Computed values

compound  system  theory  remark  log_10 K (25 °C)
aqueous reaction [WO3(OH)]⁻ + C9H7NO → [WO2(C9H6NO)(OH)2]⁻  ligand, in any protonation state: 8-hydroxyquinolinate  ωB97M-V/C-PCM//B3LYP-D4 with no outer waters  not checked against measurements, and ωB97M-V/SMD's mean absolute error on binding constants is 9.3 log units  6.0
formation of [Zr(C6H10NO4)(OH)(H2O)2] from [Zr(OH)4(H2O)2] and C6H13NO4 in aqueous solution with release of 3 H2O  ligand, in any protonation state: bicinate  PBE0-D3(BJ)/SMD//B3LYP-D4 with no outer waters  not checked against measurements, and ωB97M-V/SMD's mean absolute error on binding constants is 9.3 log units  8.3
the aqueous equilibrium [WO3(H2SiO4)]²⁻ + H4SiO4 + H2O ⇌ [WO2(H2SiO4)(H3SiO4)(OH)(H2O)]²⁻  ligand, in any protonation state: silicate  PBE0-D3(BJ)/SMD//B3LYP-D4 with no outer waters  not checked against measurements, and ωB97M-V/SMD's mean absolute error on binding constants is 9.3 log units  0.7
reaction [TiO(H3PO4)(H2O)4]²⁺ + H3PO4 ⇌ [Ti(H2PO4)(H3PO4)(OH)(H2O)3]²⁺ + H2O in aqueous solution  ligand, in any protonation state: phosphate  LC-ωPBE-D3(BJ)/SMD//B3LYP-D4 with no outer waters  not checked against measurements, and ωB97M-V/SMD's mean absolute error on binding constants is 9.3 log units  3.9
aqueous equilibrium [Hf(OH)4(H2O)2] + C4H4O4 + H2O ⇌ [Hf(C4H2O4)(OH)2(H2O)5]  ligand, in any protonation state: maleate  r2SCAN-D4/SMD//B3LYP-D4 with no outer waters  not checked against measurements, and ωB97M-V/SMD's mean absolute error on binding constants is 9.3 log units  5.6
substitution step from [Pt(OH)4(H2O)2] + NH3 to [Pt(NH3)(OH)4(H2O)] + H2O in water  -  PBE0-D3(BJ)/SMD//B3LYP-D4 with 12 explicit outer waters  not checked against measurements, and ωB97M-V/SMD's mean absolute error on binding constants is 2.5 log units  13.1
substitution step from [TeO(OH)2(H2O)] + H3PO4 to [Te(H2PO4)(OH)3] + H2O in water  ligand, in any protonation state: phosphate  PBE0-D3(BJ)/SMD//B3LYP-D4 with no outer waters  not checked against measurements, and ωB97M-V/SMD's mean absolute error on binding constants is 9.3 log units  4.3
aqueous ligand substitution [MoO2(C3H2O4)(OH)(H2O)]⁻ + C3H4O4 → [MoO2(C3H2O4)(C3H3O4)(H2O)]⁻ + H2O  ligand, in any protonation state: malonate  PBE0-D3(BJ)/SMD//B3LYP-D4 with 12 explicit outer waters  not checked against measurements, and ωB97M-V/SMD's mean absolute error on binding constants is 2.5 log units  -2.2